Calculated properties

Task: estimate the r2SCAN-D4//ωB97X-D3(BJ) result for the gas-phase dissociation HCl → Cl + H (remark: not checked against measurements).
Answer: bond dissociation energy (BDE) at 0 K 4.35 eV

Task: estimate the ωB97M-V//ωB97X-D3(BJ) result for the gas-phase dissociation Ga(OEt)3 → Ga(OEt)2 + OEt (remark: not checked against measurements; a structure keeps a stray imaginary mode).
Answer: bond dissociation energy (BDE) at 0 K 3.69 eV

Q: What does PBE0-D3(BJ)//ωB97X-D3(BJ) give for the gas-phase dissociation Ta(O)Me3 → TaMe3 + O (remark: not checked against measurements; a ground state's spin is unsure)?
A: The bond dissociation energy (BDE) at 0 K is 8.52 eV.

Task: estimate the B2GP-PLYP-D3(BJ)//ωB97X-D3(BJ) result for the splitting of a free GaF₂(OH) molecule into neutral GaF(OH) and F fragments (remark: not checked against measurements).
Answer: bond dissociation energy (BDE) at 0 K 5.24 eV